Task: estimate the r²SCAN shifted to the HSE06 gap+SOC result for lead gallium bromide (PbGa2Br4) (Cmmm).
Answer: theoretical onset above band gap 0.58 eV, onset of direct absorption at 10 per μm 3.15 eV, direct absorption at 589 nm 1.4 per μm and efficiency of an ideal solar cell 0.5 μm thick by direct absorption 16.4 %

Task: estimate the r2SCAN meta-GGA result for ScV6Ga6 intermetallic (Immm).
Answer: electrons per atom (filled shells, Sc 3d) 1.9, band centre from the Fermi level (filled shells, Sc 3d) -1.60 eV, electrons per atom (filled shells, V 3d) 3.9, band centre from the Fermi level (filled shells, V 3d) -1.45 eV, electrons per atom (filled shells, Ga 4s) 1.2 and band centre from the Fermi level (filled shells, Ga 4s) -6.31 eV